First-principles data

HSE06 predicts that an O vacancy near the interface of amorphous Al2O3 on β-Ga2O3(-201) (4.4 Å into the amorphous Al2O3 from interface 2, at a site bonded to 3 Al) (remark: one site in one model; a nearby site is lower; a lower state of another sort isn't counted; a lower structure may be missing; this method missed its lab check) has a (+2/+1) trap energy level above the β-Ga2O3 valence band (ET − EV) of 4.05 eV, a transition level below conduction band of β-Ga2O3 (+2/+1) of 0.14 eV, a thermodynamic transition level ε(+2/+1) relative to the valence band maximum of amorphous Al2O3 of 3.34 eV and a (+2/+1) charge transition level below the CBM of amorphous Al2O3 of 2.10 eV.